First-principles data

formula  space group  method  result
Ir2Hf  C2/m  DFT-r2SCAN  Drude plasma energy ħΩ_p 4.54 eV; rms Fermi velocity ⟨v_F²⟩^(1/2) 5.76 ×10⁵ m/s; ρλ 14.4 ×10⁻¹⁶ Ω m²; ωp,min 3.87 eV; ħω_p (max) 5.00 eV; ρ × λ (best axis) 12.2 ×10⁻¹⁶ Ω m²
Co2NiRh5  I4/mmm  DFT-r2SCAN  Drude plasma energy ħΩ_p 6.30 eV; rms Fermi velocity ⟨v_F²⟩^(1/2) 4.83 ×10⁵ m/s; ρλ 6.54 ×10⁻¹⁶ Ω m²; ωp,min 6.21 eV; ħω_p (max) 6.48 eV; ρ × λ (best axis) 6.07 ×10⁻¹⁶ Ω m²
GaCu2Hf2  P4/mbm  DFT-r2SCAN  Drude plasma energy ħΩ_p 3.57 eV; rms Fermi velocity ⟨v_F²⟩^(1/2) 4.03 ×10⁵ m/s; ρλ 16.3 ×10⁻¹⁶ Ω m²; ωp,min 2.76 eV; ħω_p (max) 4.79 eV; ρ × λ (best axis) 9.13 ×10⁻¹⁶ Ω m²
GaY2Sb  Cmcm  r2SCAN+rVV10  Drude plasma energy ħΩ_p 2.41 eV; rms Fermi velocity ⟨v_F²⟩^(1/2) 4.51 ×10⁵ m/s; ρλ 39.8 ×10⁻¹⁶ Ω m²; ωp,min 1.32 eV; ħω_p (max) 2.83 eV; ρ × λ (best axis) 28.9 ×10⁻¹⁶ Ω m²
CrMo3V6  P21/m  DFT-r2SCAN  Drude plasma energy ħΩ_p 4.01 eV; rms Fermi velocity ⟨v_F²⟩^(1/2) 3.06 ×10⁵ m/s; ρλ 10.7 ×10⁻¹⁶ Ω m²; ωp,min 3.92 eV; ħω_p (max) 4.14 eV; ρ × λ (best axis) 9.85 ×10⁻¹⁶ Ω m²
Zn2Mg6Y  P4/mmm  DFT-r2SCAN  Drude plasma energy ħΩ_p 5.87 eV; rms Fermi velocity ⟨v_F²⟩^(1/2) 7.27 ×10⁵ m/s; ρλ 11.4 ×10⁻¹⁶ Ω m²; ωp,min 5.04 eV; ħω_p (max) 6.25 eV; ρ × λ (best axis) 10.3 ×10⁻¹⁶ Ω m²
FePd8  I4/mmm  DFT-r2SCAN  Drude plasma energy ħΩ_p 5.66 eV; rms Fermi velocity ⟨v_F²⟩^(1/2) 4.88 ×10⁵ m/s; ρλ 9.53 ×10⁻¹⁶ Ω m²; ωp,min 5.66 eV; ħω_p (max) 5.68 eV; ρ × λ (best axis) 9.31 ×10⁻¹⁶ Ω m²
Rh3TmC  Pm-3m  DFT-r2SCAN  Drude plasma energy ħΩ_p 1.79 eV; rms Fermi velocity ⟨v_F²⟩^(1/2) 4.60 ×10⁵ m/s; ρλ 86.1 ×10⁻¹⁶ Ω m²
NiS2  P21/c  r2SCAN+rVV10  Drude plasma energy ħΩ_p 0.28 eV; rms Fermi velocity ⟨v_F²⟩^(1/2) 1.35 ×10⁵ m/s; ρλ 940 ×10⁻¹⁶ Ω m²; ωp,min 0.26 eV; ħω_p (max) 0.31 eV; ρ × λ (best axis) 812 ×10⁻¹⁶ Ω m²
GaPdRu2Sc4  R-3m  DFT-r2SCAN  Drude plasma energy ħΩ_p 3.80 eV; rms Fermi velocity ⟨v_F²⟩^(1/2) 5.34 ×10⁵ m/s; ρλ 20.0 ×10⁻¹⁶ Ω m²; ωp,min 3.67 eV; ħω_p (max) 3.86 eV; ρ × λ (best axis) 19.5 ×10⁻¹⁶ Ω m²
In2TlMg3Gd3  P-62m  DFT-r2SCAN  Drude plasma energy ħΩ_p 1.00 eV; rms Fermi velocity ⟨v_F²⟩^(1/2) 3.05 ×10⁵ m/s; ρλ 161 ×10⁻¹⁶ Ω m²; ωp,min 0.76 eV; ħω_p (max) 1.35 eV; ρ × λ (best axis) 95.5 ×10⁻¹⁶ Ω m²
Nb6Ir7Al16  Fm-3m  DFT-r2SCAN  Drude plasma energy ħΩ_p 2.97 eV; rms Fermi velocity ⟨v_F²⟩^(1/2) 3.50 ×10⁵ m/s; ρλ 21.3 ×10⁻¹⁶ Ω m²
GaSc3N  Pm-3m  DFT-r2SCAN  Drude plasma energy ħΩ_p 3.10 eV; rms Fermi velocity ⟨v_F²⟩^(1/2) 3.75 ×10⁵ m/s; ρλ 19.3 ×10⁻¹⁶ Ω m²
MnGeO  Pmn21  DFT-r2SCAN  Drude plasma energy ħΩ_p 3.76 eV; rms Fermi velocity ⟨v_F²⟩^(1/2) 6.39 ×10⁵ m/s; ρλ 23.4 ×10⁻¹⁶ Ω m²; ωp,min 0.39 eV; ħω_p (max) 5.76 eV; ρ × λ (best axis) 10.6 ×10⁻¹⁶ Ω m²
Cu4CaP2  P42/mnm  DFT-r2SCAN  Drude plasma energy ħΩ_p 3.04 eV; rms Fermi velocity ⟨v_F²⟩^(1/2) 5.52 ×10⁵ m/s; ρλ 31.0 ×10⁻¹⁶ Ω m²; ωp,min 2.47 eV; ħω_p (max) 3.94 eV; ρ × λ (best axis) 18.9 ×10⁻¹⁶ Ω m²
MgCuAl4  Cmcm  DFT-r2SCAN  Drude plasma energy ħΩ_p 6.03 eV; rms Fermi velocity ⟨v_F²⟩^(1/2) 8.62 ×10⁵ m/s; ρλ 12.6 ×10⁻¹⁶ Ω m²; ωp,min 4.88 eV; ħω_p (max) 6.98 eV; ρ × λ (best axis) 9.99 ×10⁻¹⁶ Ω m²
Pd2Rh3Ti4  C2/m  DFT-r2SCAN  Drude plasma energy ħΩ_p 2.67 eV; rms Fermi velocity ⟨v_F²⟩^(1/2) 2.77 ×10⁵ m/s; ρλ 21.4 ×10⁻¹⁶ Ω m²; ωp,min 2.21 eV; ħω_p (max) 2.87 eV; ρ × λ (best axis) 18.3 ×10⁻¹⁶ Ω m²
RhGeRuO6  P42nm  DFT-r2SCAN  Drude plasma energy ħΩ_p 0.82 eV; rms Fermi velocity ⟨v_F²⟩^(1/2) 1.28 ×10⁵ m/s; ρλ 99.4 ×10⁻¹⁶ Ω m²; ωp,min 0.69 eV; ħω_p (max) 0.87 eV; ρ × λ (best axis) 91.5 ×10⁻¹⁶ Ω m²
RhCoLa2  Amm2  DFT-r2SCAN  Drude plasma energy ħΩ_p 2.11 eV; rms Fermi velocity ⟨v_F²⟩^(1/2) 2.60 ×10⁵ m/s; ρλ 32.5 ×10⁻¹⁶ Ω m²; ωp,min 1.77 eV; ħω_p (max) 2.38 eV; ρ × λ (best axis) 28.0 ×10⁻¹⁶ Ω m²
InZnAg2Mg  P3m1  DFT-r2SCAN  Drude plasma energy ħΩ_p 6.64 eV; rms Fermi velocity ⟨v_F²⟩^(1/2) 11.6 ×10⁵ m/s; ρλ 13.2 ×10⁻¹⁶ Ω m²; ωp,min 6.61 eV; ħω_p (max) 6.65 eV; ρ × λ (best axis) 12.9 ×10⁻¹⁶ Ω m²
I (iodine)  Immm  r2SCAN+rVV10  Drude plasma energy ħΩ_p 6.64 eV; rms Fermi velocity ⟨v_F²⟩^(1/2) 12.1 ×10⁵ m/s; ρλ 15.4 ×10⁻¹⁶ Ω m²; ωp,min 0.52 eV; ħω_p (max) 10.59 eV; ρ × λ (best axis) 7.21 ×10⁻¹⁶ Ω m²
RuNi4Ti5  P4/mmm  DFT-r2SCAN  Drude plasma energy ħΩ_p 4.47 eV; rms Fermi velocity ⟨v_F²⟩^(1/2) 3.10 ×10⁵ m/s; ρλ 8.00 ×10⁻¹⁶ Ω m²; ωp,min 3.40 eV; ħω_p (max) 4.93 eV; ρ × λ (best axis) 6.66 ×10⁻¹⁶ Ω m²
V3Ni4Pt4  Immm  DFT-r2SCAN  Drude plasma energy ħΩ_p 4.22 eV; rms Fermi velocity ⟨v_F²⟩^(1/2) 2.93 ×10⁵ m/s; ρλ 9.07 ×10⁻¹⁶ Ω m²; ωp,min 1.85 eV; ħω_p (max) 5.86 eV; ρ × λ (best axis) 4.74 ×10⁻¹⁶ Ω m²
MgPt6Sb  P4/mmm  DFT-r2SCAN  Drude plasma energy ħΩ_p 3.31 eV; rms Fermi velocity ⟨v_F²⟩^(1/2) 3.62 ×10⁵ m/s; ρλ 18.2 ×10⁻¹⁶ Ω m²; ωp,min 3.24 eV; ħω_p (max) 3.35 eV; ρ × λ (best axis) 17.7 ×10⁻¹⁶ Ω m²